Simulation summary

At the rev-vdW-DF2 level, Hf(NH<sub>3</sub>)Cl<sub>3</sub>/HfN(100) with mixed Hf/N termination shows a nearest-neighbour Hf_ads–N_surf distance of 2.18 Å, a minimum Hf(ads)-Hf(surf) bond distance of 3.07 Å, a nearest-neighbour Cl_ads–Hf_surf distance of 2.59 Å, a d<sub>max</sub>(Hf-Cl) within the adsorbate of 2.59 Å, a Hf–N bond length in the adsorbate of 2.34 Å and a d<sub>max</sub>(N-H) within the adsorbate of 1.03 Å. At the r²SCAN+rVV10 level, the reaction Ga-O + NH3 → Ga-NH2 + H-O of one molecule with one Ga-O bond in vitreous InGaZnO<sub>4</sub> (one bond selected for low product energy, r = 1.85 Å, CN(attacked Ga) = 5 O, CN(leaving O) = 1 Ga + 2 In, angles to the bond at the leaving atom 97° and 150°) (remark: a learned potential made the glass; other bonds change too; includes a lasting rearrangement of the glass) shows a ΔZPE of the pre-reaction complex (vs. free molecule + bare glass) of 0.13 eV. According to B3LYP-D4/C-PCM, the aqueous cleavage of the Si-Ge bond of SiH(OH)2-GeH3 (a cluster model of SiGe) by HF with H3O⁺ (3 further explicit waters, etchant at 1 mol/L, its parts already together, associative path) (remark: this method missed its lab check; ωB97M-V's barriers for Ge and SiGe are far above those from measured etch rates) has a free energy rise between the two structures that determine the ωB97M-V barrier (25 °C) of 86.8 kJ/mol. According to rev-vdW-DF2, the band of the O-H stretch of OH bonded to Hf (one mode per cell) at the reacting site before the step O-H* + GaEt3 → O-GaEt2* + C2H6 on hydroxylated monoclinic HfO2(-111), with 2.3 terminal OH and 2.3 bridging OH per nm² (1.3 nm² cell) has a bond length averaged over the stretching bonds of 0.972 Å. According to r²SCAN-D4//ωB97X-D3(BJ), the product complex of the gas-phase protolysis Ru(CH2CHCH2)2(cod) + HI → Ru(CH2CHCH2)(cod)I + CH3CHCH2 (singlet; cod: 1,5-cyclooctadiene) (remark: not checked against measurements) has a relative enthalpy ΔH at 298 K (isolated reactants taken as zero) of -74.4 kJ/mol. According to G0W0@ωB97X-D3(BJ)//ωB97X-D3(BJ), gaseous Co(NH2)2 (name: diamidocobalt) (remark: not checked against measurements) has a binding energy of occupied level 7, counted from the highest, with levels of like energy grouped of 10.6 eV, a binding energy of occupied level 8, counted from the highest, with levels of like energy grouped of 11.4 eV, a binding energy of occupied level 9, counted from the highest, with levels of like energy grouped of 11.9 eV, a binding energy of occupied level 10, counted from the highest, with levels of like energy grouped of 12.1 eV, a binding energy of occupied level 11, counted from the highest, with levels of like energy grouped of 12.8 eV and a binding energy of occupied level 12, counted from the highest, with levels of like energy grouped of 13.0 eV. According to r2SCAN, cleavage along a (111) plane decorated with H interstitials in rhodium [#225] (15.99 H atoms/nm² (1 per primitive in-plane cell), charge-neutral supercell, cleaved between atomic layers 2.19 Å apart) has an energy per unit area to pull the two half-crystals rigidly apart by 0.25 Å of 0.347 J m-2, an energy per unit area to pull the two half-crystals rigidly apart by 0.45 Å of 0.835 J m-2, an energy per unit area to pull the two half-crystals rigidly apart by 0.65 Å of 1.323 J m-2, an energy per unit area to pull the two half-crystals rigidly apart by 0.9 Å of 1.833 J m-2, an energy per unit area to pull the two half-crystals rigidly apart by 1.4 Å of 2.466 J m-2 and an energy per unit area to pull the two half-crystals rigidly apart by 2.2 Å of 2.870 J m-2. At the RPBE + harmonic transition-state theory on rescaled r²SCAN geometries and vibrations level, an additional B atom in a-Ta<sub>2</sub>N (avg. over cells, w/o tunneling) (remark: not checked against measurements; a most stable site has a host atom moved to another place, and a lower one may have been missed; an unconverged hop may be higher; a site's energy may be too low, if the glass itself settled; for H in metallic glasses such barriers are mostly above the measured ones; a learned potential made the glass; may be off by several orders of magnitude) shows a log₁₀ D (D in m²/s) at 25 °C of -58.7, a log₁₀ D (D in m²/s) at 100 °C of -48.2 and a log₁₀ D (D in m²/s) at 400 °C of -29.6. At the LAK with a full core hole on r²SCAN geometries level, an O atom (neighbours Ga at 1.82 Å (which has 4 O), Ga at 1.84 Å (4 O), Zn at 1.97 Å (4 O)) in amorphous In-Ga-Zn-O (In:Ga:Zn = 1:3:6) (melt-quench model no. 6, without defects, 1 eV smearing, energy calibration from the experimental ZnO peak position) (remark: such values missed their lab check; a learned potential made the glass) shows a photon energy at which the O K-edge absorption cross section first reaches 0.25 Mb of 532.92 eV, an E<sub>centroid</sub> (O K-edge XAS, 528–548 eV) of 538.62 eV, a position of the 1st of 2 absorption peaks at the O K edge of 537.6 eV and an O K-edge XAS peak position (peak 2 of 2) of 544.3 eV. At the PBEsol on HSE06 geometries level, the complex formed by substitutional Ga on the Si site and substitutional S on the O site in alpha-quartz silica [#154] (charge +2, spin 1/2, about C1 symmetry, nucleus: O with 2 Si at 1.60 to 1.64 Å, 2.99 Å from the atom with the most spin) shows an a<sub>iso</sub>(¹⁷O) of -10.9 MHz, an anisotropic ¹⁷O hyperfine coupling constant b (A∥ = a + 2b) of -2.47 MHz, a nuclear quadrupole coupling constant of ¹⁷O of -5.37 MHz and an atomic spin population (Voronoi partitioning) of 0.017 electrons. At the r²SCAN on HSE06 geometries level, the complex formed by substitutional Na on the Mg site and substitutional Ti on the Mg site in B1 magnesium oxide (charge -1, spin 1, about C2v symmetry, nucleus: O with 6 Mg at 2.08 to 2.13 Å, 4.72 Å from the atom with the most spin, mean of 4 alike) shows a nuclear quadrupole coupling constant of ¹⁷O of 0.23 MHz and an atomic spin population (Voronoi partitioning) of 0.001 electrons. At the HSE06 level, Cd on Ga's site next to P on N's site in wurtzite GaN [P63mc] (charge 0, spin 1/2, about Cs symmetry, nucleus: Cd with 3 N at 2.12 to 2.13 Å and 1 P at 2.42 Å, part of the defect, 2.42 Å from the atom with the most spin) (remark: the isotropic part lacks core polarization) shows an isotropic part of the hyperfine interaction with cadmium-111 of 300 MHz and a b(¹¹¹Cd) [A∥ = a + 2b] of -77.1 MHz. At the PBEsol level, the band of the C-H stretch of CH3 bonded to N (the higher in wavenumber of 2 such; one mode per cell) at the reacting site after the step SiMe3(NMe2) → SiMe3* + NMe2* on bare monoclinic ZrO<sub>2</sub> (-111) slab (slab model with a cell area of 1.3 nm²) (remark: not checked against measurements; the product may have lower forms; rough, from few k-points) shows a per-cell infrared absorption intensity summed over x and y in the surface plane of 23 km/mol. At the RPBE//rev-vdW-DF2 level, HCOO/Ru(0001) precovered with hfac at a density of 1.3 nm⁻² (1.59 nm² cell, hfac: hexafluoroacetylacetonate) (remark: the same calculation in rev-vdW-DF2 missed its lab check on clean surfaces) shows a ΔE<sub>f</sub> (vs. H<sub>2</sub>O(g), CH<sub>4</sub>(g), H<sub>2</sub>(g)) of 1.64 eV. According to LAK on r²SCAN geometries, an O atom (bonded to 3 Ga; 3.38 Å from the defect) at an O vacancy (charge +2; the missing O was bonded to 2 Ga and 1 Zn; nearest metals Zn at 2.1 Å, Ga at 2.4 Å, Ga at 2.6 Å, Ga at 2.9 Å and Ga at 3.2 Å) in amorphous Ga-Zn mixed oxide with a molar Ga-to-Zn ratio of 5:1 (remark: such values missed their lab check; a learned potential made the glass) has an electric quadrupole coupling constant C_Q of the O-17 nucleus of 4.81 MHz. According to PBE0-D3(BJ)/SMD//B3LYP-D4, H<sub>2</sub>PO<sub>4</sub>⁻ attack on a Si(CH<sub>3</sub>)(NH<sub>2</sub>)<sub>2</sub>-NHSiH<sub>3</sub> cluster representing SiCN with Si–N bond rupture in aqueous medium (microsolvated by 3 extra waters, 1 mol/L etchant, associative route) (remark: this method missed its lab check; the change with temperature is unreliable; probably overstates the barrier, as another protonated group would leave first; ωB97M-V's Si-N barriers are far below those from measured etch rates) has a log10 k (Eyring, per bond, k in s⁻¹, 80 °C, 1 M etchant) of 7.1 and a log10 k (Eyring, per bond, k in s⁻¹, 160 °C, 1 M etchant) of 6.3. According to HSE06 ΔSCF on r²SCAN geometries, a hydroxyl's O at interstitial H (charge +1) in amorphous In-Ga-Zn-O (In:Ga:Zn = 1:4:1) (remark: a learned potential made the glass; without the cell's charged background, about 0.2 eV higher per unit of positive charge; some sites include a lasting rearrangement of the glass) has an average O 1s BE shift for the 3 sites with 1 In and 2 Ga nearest neighbors (vs. the O mean in the defect-free film) of 1.49 eV and a site-averaged O 1s CLS in 1 In + 1 Ga + 1 Zn coordination (4 sites, site BE minus mean O BE in the defect-free film) of 1.55 eV. At the DD-r²SCAN level, the complex formed by substitutional Cl on the O site and substitutional Si on the Al site in α-alumina [#167] (ground-state configuration in each charge state) (remark: not checked against measurements) shows a relaxation volume of the defect with charge -1, electron chemical potential at the VBM of 22.1 Å^3 and an Ω<sub>rel</sub> for q = -1 with E<sub>F</sub> at the conduction-band minimum of 14.1 Å^3. According to HISS, a normal C-O bond close to the 4H-SiC(1-100)/SiO<sub>2</sub> interface (0.4 Å into the amorphous SiO2 from interface 1, total charge 0, reaction: C-O + HF → C-F + H-O) (remark: one path at one site in one model; may include a change elsewhere in the stack; not checked against measurements) has a forward activation energy of 2.21 eV, a reverse reaction barrier of 1.03 eV and a reaction energy (negative = exothermic) of 1.18 eV. According to HSE06, substitutional Pb on the Zn site in zincblende zinc telluride (remark: a further charge may be stable) has a lower limit of the stable charge states of 0.00 e. According to r²SCAN on r²SCAN+rVV10 geometries, a surface O atom (bonded to 2 Zn, and to Si of the adsorbate; 0.5 Å above the adsorbate-free surface's top heavy atom) beside the adsorbed product of the step SiH3* → SiH2* + H* (earlier: SiH3(NiPr2) dissociates at its bond to NiPr2) on ZnO(10-10) (wurtzite, clean surface) (adsorbate coverage of 0.75 per nm²) (remark: the product may have lower forms) has an initial-state Bader charge of O (no core hole) of -1.48 e and a final-state partial charge on O from Bader analysis, including the charge of the core hole of -0.90 e. At the LC-ωPBE-D3(BJ)/SMD//B3LYP-D4 level, H<sub>3</sub>PO<sub>4</sub>-induced splitting of Hf(OH)<sub>3</sub>-OHf(OH)<sub>3</sub> (HfO<sub>2</sub> model cluster) at its Hf–O bond under aqueous conditions (no extra explicit waters, [etchant] = 1 mol/L, route where the incoming group first coordinates the metal) (remark: this method missed its lab check; in ωB97M-V/SMD it lies below a neighboring minimum, so is no barrier from that side; includes the metal's uptake of water; the metal may hold too few waters; forms with a further bridge, which can be much lower, were left out) shows a G<sub>rel</sub> of the 1st TS (forming Hf–O bond, 25 °C, zero at separated reactants) of -26.9 kJ/mol, a ΔG of TS2 vs. separated reactants (H transfer, 25 °C) of -39.4 kJ/mol and a ΔG(TS3, H transfer) vs. separated reactants at 25 °C of -65.9 kJ/mol. According to PBEsol with a finer k-mesh on r²SCAN+rVV10 geometries, a ferroelectric o-phase (Pca21) Hf<sub>0.5</sub>Zr<sub>0.5</sub>O<sub>2</sub> (001) layer between two grounded W (110) contacts (8 cation planes thick, ordered alloy, bcc W strained to fit the film, abrupt single-domain model, polarization counted from cubic fluorite, with Sc in place of all the outermost cations and 1/2 O removed for each outermost cation at its top interface, at the top electrode) (remark: the same calculation in r2SCAN+rVV10 missed its lab check; includes any change in the interface's bonding) has a Φ<sub>n</sub>(P away from electrode) − Φ<sub>n</sub>(P toward electrode) of 1.44 eV. According to rev-vdW-DF2, the band of the antisymmetric C-H stretch of CH3 bonded to C (one mode per cell) at the reacting site before the step Et* + H* → C2H6 (earlier: C2H6 dissociates at a bond to H) on Mo(110) (clean) (slab model with a cell area of 1.1 nm²) (remark: such values missed their lab check in r2SCAN+rVV10) has a harm. freq. of 3030 cm^-1. At the RPBE level, an adsorbed Sn monomer on clean W<sub>2</sub>N(001) in the tetragonal β-Mo<sub>2</sub>N-type phase (remark: the same calculation in r2SCAN+rVV10 missed its lab check on metal adatoms; the surface is metastable, as it has a lower form) shows an energy of adsorption from the free atom (negative for stable adsorption) of -3.923 eV. According to r²SCAN on HSE06 geometries, substitutional Os on the Al site in wurtzite aluminum nitride [#186] (charge -1, spin 1, about C3v symmetry, nucleus: N with 3 Al at 1.82 to 1.85 Å and 1 Os at 2.12 Å, 2.12 Å from the atom with the most spin, mean of 3 alike) has a ¹⁴N nuclear quadrupole coupling constant of 1.36 MHz and an atomic spin population (Voronoi partitioning) of 0.124 electrons. At the ωB97M-V/SMD//B3LYP-D4 level, the aqueous cleavage of the Ge-Si bond of Ge(OH)-Si at a corner of a ten-atom cage cut from silicon and capped with H, as on a (111) face, with Si elsewhere (a cluster model of SiGe) by water (3 further explicit waters, in pure water, direct path with no adduct) (remark: this method missed its lab check; ωB97M-V's barriers for Ge and SiGe are far above those from measured etch rates) shows a Gibbs free energy barrier at 25 °C (largest rise from the reactants or any preceding minimum) of 150.5 kJ/mol and a log10(k<sub>Eyring</sub>/s⁻¹) per bond at 25 °C in pure water of -13.6. According to r²SCAN-D4/SMD//B3LYP-D4, the aqueous cleavage of the Si-O bond of Si(CH3)(OH)2-OSiH3 (a cluster model of a low-k organosilicate) by OH⁻ (no further explicit waters, etchant at 1 mol/L, associative path) (remark: this method missed its lab check; with so few waters the barrier may be far off) has a Gibbs free energy barrier at 25 °C (largest rise from the reactants or any preceding minimum) of 60.1 kJ/mol and a log10 k (Eyring, per bond, k in s⁻¹, 25 °C, 1 M etchant) of 2.3. At the HSE06-D3(BJ)//r²SCAN+rVV10 with a CCSD(T) cluster correction level, the etch step (*N)2(*NH)SiH + HCl(g) → (*N)2(*NH)SiCl + H2(g) (HCl replacing H) on β-Si<sub>3</sub>N<sub>4</sub>(0001) surface with 6.0 NH<sub>2</sub> groups and 6.0 NH groups per nm² (lateral cell size: 1.50 nm²) (remark: not checked against measurements; a proton is already shared or passed in the adsorbed state) shows an E<sub>ads</sub> = E(surface + reactant) − E(surface) − E(reactant) of -0.98 eV. According to LAK on r²SCAN geometries, a Zn atom (bonded to 4 O; 2.35 Å from the defect) at interstitial H (charge -1; as a hydroxyl; nearest metals Zn at 2.4 Å, Ga at 2.4 Å, Zn at 2.4 Å, Zn at 2.6 Å and Ga at 3.2 Å) in amorphous Ga-Zn mixed oxide with a molar Ga-to-Zn ratio of 1:1 (remark: such values missed their lab check; a learned potential made the glass; metals trap two of the electrons; includes a lasting rearrangement of the glass; the sign means little, as η is near 1) has a QCC C_Q for Zn-67 of -9.5 MHz. At the optB86b-vdW on r²SCAN geometries level, substitutional Zn on the Al site in Ta<sub>2</sub>AlC [#194] (remark: not checked against measurements) shows a Zn impurity formation energy, referenced to bulk Zn and bulk Al of 0.48 eV. At the r2SCAN level, bulk AlN (P63mc) in which phosphorus occupies 2.78% of the nitrogen positions (impurity density 1.3×10²¹ cm⁻³) (without spin-orbit coupling, periodic arrangement of neutral dopant atoms, undoped bulk r2SCAN cell dimensions) (remark: not checked against measurements; the valence band edge is ill-defined) shows a calculated average position of the impurity-derived gap band with respect to the valence band top of 0.51 eV, a calculated bottom of the impurity band in the band gap, measured from the valence band maximum of 0.17 eV, a calculated in-gap impurity band top (VBM = 0) of 0.76 eV, a degree of filling of the impurity band in the forbidden gap of 100 %, a P contribution to the impurity band in the band gap of 36 % and a percentage of the dopant-induced band in the gap residing on the atoms next to phosphorus of 14 %.